DFT results

In-Ga-O in the amorphous phase (In:Ga at. ratio 2:1), O atom (bonded to 2 In and 2 Ga; 3.40 Å from the defect) at an O vacancy holding one H (charge +1; as H on metal; the missing O was bonded to 2 In and 1 Ga; nearest metals Ga at 1.9 Å, In at 2.0 Å, In at 2.1 Å, Ga at 3.4 Å and In at 3.6 Å)
functional: HSE06 on r2SCAN geometries
remark: such values missed their lab check; a learned potential made the glass
¹⁷O quadrupole coupling constant (C_Q): -2.85 MHz

silicon substituted for hafnium at the head-to-tail 90° domain wall on the (011) plane of HfO₂ (space group Pca2_1), b–c twin boundary via (a,c,b), defect with q = 0 at (0, 0, 0) in nonpolar parent coordinates, areal defect density 1/(74 Å²), boundary migrates with O remaining in the same cation tetrahedron
functional: LDA on r2SCAN+rVV10 geometries
remark: not checked against measurements; the wall slides freely from some places; only estimated from the clean wall's barrier
overall barrier to wall passage through the defect, lower-barrier direction: 0.635 eV
overall energy barrier for the domain wall to pass the defect, harder direction: 0.635 eV

bare TiN(100), S atom (bonded to H and C, and to Ti of the surface) of intact adsorbed MeSH, coverage 0.86 per nm²
functional: r2SCAN on r2SCAN+rVV10 geometries
ground-state Bader charge of S: -0.01 e
atoms-in-molecules (AIM) charge on S with the core vacancy present and its charge counted: -0.18 e
Bader electron gain ΔN of the adsorbate in response to core ionization (overestimates the transferred charge): 0.89

gas-phase dissociative electron attachment e⁻ + Ir(acac)(CO)2 → Ir(acac)(CO)⁻ + CO, acac: acetylacetonato
functional: PBE0-D3(BJ)//ωB97X-D3(BJ)
remark: not checked against measurements
reaction threshold energy from thermochemistry at 0 K: 1.54 eV

MnP-type PdGe in Pnma, r2SCAN structure, axes b < a < c
functional: r2SCAN
average Fermi velocity: 8.24 ×10⁵ m/s

short-circuited Pt(111)/wurtzite GaN(0001)/Pt(111) capacitor, 8 cation layers, fcc platinum pseudomorphic to the film, single ferroelectric domain, abrupt junctions
functional: self-consistent HSE06 on r2SCAN+rVV10 geometries
remark: not checked against measurements; a hybrid is unreliable in the metal
out-of-plane electric field in the film (negative when opposite to the polarization): 0.4 MV/cm

the second intermediate in the aqueous oxidation of the Si-Si bond of Si(SiH3)3-SiH3 (a cluster model of silicon) by HO2⁻, 3 further explicit waters, etchant at 1 mol/L, multistep oxidation; at this point: with the bond broken and nothing in its place
functional: ωB97M-V/SMD//B3LYP-D4
IAO-derived charge of the silicon center: -0.53 e
partial charge on the leaving silicon from intrinsic atomic orbital analysis: 1.01 e

elementary step Ta(NH₃)Cl₃* → Ta(NH₃)Cl₂* + Cl* on the N-terminated (101̄1) surface of ε-phase TaN
functional: harmonic transition-state theory on r2SCAN+rVV10//rev-vdW-DF2
remark: the same calculation in rev-vdW-DF2 missed its lab check on barriers
log10(k_f/s⁻¹) at 200 °C: 9.7
log10(k_f/s⁻¹) at 300 °C: 10.2
log10(k_f/s⁻¹) at 400 °C: 10.5
log10 k_b (s⁻¹ per site, unit coverages) at 300 °C: 5.4

amorphous InGaZnO₄ cooled from the melt at 270 K/ps, O atom (neighbours Ga at 1.84 Å (which has 4 O), In at 2.15 Å (6 O), In at 2.18 Å (4 O); 3.61 Å from the defect) at an O vacancy holding one H (charge -1; as H on metal; the missing O was bonded to 2 In and 1 Ga; nearest metals In at 1.8 Å, Ga at 2.1 Å, In at 2.4 Å, In at 3.5 Å and Ga at 3.5 Å)
functional: HSE06 ΔSCF on r2SCAN geometries
remark: not checked against measurements; a learned potential made the glass; it may ionize in a larger cell; metals trap two of the electrons, and in HSE06 such forms are almost never as stable as charge +1; without the cell's charged background, about 0.2 eV higher per unit of positive charge
E_B(O 1s) − ⟨E_B(O 1s, defect-free film)⟩: -0.77 eV

gaseous Ta(O)Me2⁺, cation of: dimethyloxotantalum
functional: ωB97M-V//ωB97X-D3(BJ)
lowest-energy spin multiplicity: 1

the reaction CH2CO* → CHCO* + H* on W(110)
functional: optB88-vdW//rev-vdW-DF2
remark: the same calculation in rev-vdW-DF2 missed its lab check
activation barrier relative to the adsorbed reactant: 0.62 eV
E_TS − E(gas-phase reactant): -2.31 eV

polar orthorhombic (Pca21) Hf₀.₅Zr₀.₅O₂ with Gd on 6.25% of the cation sites and compensating vacancies on 1.56% of the O sites, +1% biaxially strained (001) film, disorder represented by a single Hf₁₅Zr₁₅Gd₂O₆₃ SQS, concerted polarization flip, polar and spacer layers exchanging roles
functional: PBEsol
remark: the same calculation in r2SCAN+rVV10 missed its lab check; real films switch at far lower fields
intrinsic coercive field from max. dE/dP along the path, forward switching: 17.7 MV/cm
intrinsic E_c from the steepest slope of the path (backward): 23.9 MV/cm

interstitial F in amorphous In-Ga-Zn-O with an In:Ga:Zn atomic ratio of 3:2:1, at a site where it rests at charge -1 as a fluoride ion, with F bonded to In at 2.11 Å, Zn at 2.23 Å, In at 2.28 Å, Zn at 2.37 Å, Fermi level at the conduction band minimum, against ½F2
functional: DD-PBE0
remark: a learned potential made the glass; not checked against measurements; one site in one model
E_f (q = -1): -2.93 eV

beta-Si3N4 in P63/m, C on Si's site next to O on N's site, charge 0, spin 1/2, on the N site with 3 Si at a mean 1.73 Å, about Cs symmetry, nucleus: N with 1 C at 1.44 Å and 2 Si at 1.77 Å, 1.44 Å from the atom with the most spin
functional: HSE06
a_iso(¹⁴N): -3.24 MHz
¹⁴N anisotropic hyperfine constant b (A∥ = a + 2b): 3.89 MHz
N↑ − N↓ in the atom's Voronoi cell: 0.071 electrons
local s-channel spin population (PAW-sphere projection): -0.001 electrons
spin-up minus spin-down p occupation in the atom's PAW sphere: 0.027 electrons

Hf(NH)Br₂* dissociation to HfNBr₂* + H* on the HfN(100) surface exposing both Hf and N
functional: harmonic transition-state theory on RPBE//rev-vdW-DF2
remark: the program warned about an electronic state; the barrier may be too low, as DFT didn't follow the whole path
log10(k_f/s⁻¹) at 200 °C: 2.7
log10(k_f/s⁻¹) at 300 °C: 4.4
log10(k_f/s⁻¹) at 400 °C: 5.6
log10 k_b (s⁻¹ per site, unit coverages) at 300 °C: 3.2

[Hf(HO₂)(OH)₃(H₂O)₂] species in an aqueous medium, distorted pentagonal bipyramidal, singlet, ligand bound by 1 O and 1 OH, protonated at coordinated O; ligand, in any protonation state: peroxide
functional: B3LYP-D4/C-PCM with no outer waters
bond length r(O-H) at the H bearing the most positive charge: 0.971 Å
ZPE correction: 268.5 kJ mol⁻¹
coordination number of hafnium: 7

the gas-phase dissociation Fe(CO)2(NO)2 → Fe(CO)2(NO) + NO
functional: ωB97M-V//ωB97X-D3(BJ)
remark: not checked against measurements; spin-contaminated
BDE at 0 K: 1.57 eV

Mo(110), with half a layer of O in threefold hollows (2×1), Si atom (bonded to H and 3 C) of intact adsorbed SiHMe3, coverage 0.89 per nm²
functional: PBEsol ΔSCF on r2SCAN+rVV10 geometries
remark: its lab check passed, but had no case like this; at best metastable, as a reacted form is lower
Si 2p3/2 core-level binding energy relative to E_F (calibrated against one experimental peak): 100.20 eV

amorphous In-Ga-Zn-O (In:Ga:Zn = 1:1:4), O atom (bonded to 2 In and 2 Zn; 3.37 Å from the defect) at an O vacancy holding two H (charge +2; as one H on metal and a hydroxyl; the missing O was bonded to 4 Zn; nearest metals Zn at 2.0 Å, Zn at 2.3 Å, Zn at 2.3 Å, Zn at 2.3 Å and Zn at 3.5 Å)
functional: r2SCAN
remark: not checked against measurements; a learned potential made the glass; without the cell's charged background, about 0.2 eV higher per unit of positive charge; with the core hole its sign may differ
initial-state ΔBE(O 1s) vs. the O mean in the defect-free film: 0.18 eV
initial-state ΔBE(O 1s) vs. the same atom without the defect: 0.04 eV

hexagonal WC in P6̄m2, self-supporting film (orientation (0001), thickness 0.71 nm), 5 atomic layers, W-terminated on both sides, T = 300 K, transport along [11̄00]
functional: PBEsol + non-self-consistent spin-orbit coupling on rescaled r2SCAN geometries
remark: not checked against measurements
ballistic conductance per unit width at E − E_F = -0.2 eV: 5.85 G₀/nm
ballistic conductance per unit width at E − E_F = -0.1 eV: 6.05 G₀/nm
ballistic conductance per unit width at E − E_F = +0.1 eV: 5.88 G₀/nm
ballistic conductance per unit width at E − E_F = +0.2 eV: 5.38 G₀/nm

Si-O bond breaking by H₃PO₄ (aqueous, SiO_xN_y cluster model Si(NHSiH₃)₂(OH)-OSiH₃), microsolvated by 3 extra waters, 1 mol/L etchant, associative route
functional: B3LYP-D4/C-PCM
remark: this method missed its lab check
G(top) − G(bottom) at 25 °C for the two points that set the ωB97M-V barrier: 70.1 kJ mol⁻¹

bare Ru(0001), reaction [C4H4S]* + Ru(tmm)(CO)3 → [C4H4S]Ru(tmm)(CO)2* + CO (Ru(tmm)(CO)3 = tricarbonyl(trimethylenemethane)ruthenium) at a full inhibitor layer of thiophene (bound by thiophene → C4H4S*; 2.5 per nm²), 1.57 nm² cell
functional: r2SCAN+rVV10
remark: not checked against measurements
energy of the adsorbed products relative to the separated reactants: -1.64 eV

gaseous PCl2Br, name: bromodichlorophosphine
functional: ωB97X-D3(BJ)
P partial atomic charge (Hirshfeld): 0.21 e
Hirshfeld charge on each Cl atom: -0.07 e
Br partial atomic charge (Hirshfeld): -0.07 e

L12 InMg₃
functional: RPBE + Boltzmann transport
remark: the same calculation in r2SCAN missed its lab check
phonon contribution to the electrical resistivity at 295 K: 6.25 μΩ cm
phonon contribution to the electrical resistivity at 373 K: 7.99 μΩ cm
phonon contribution to the electrical resistivity at 673 K: 14.6 μΩ cm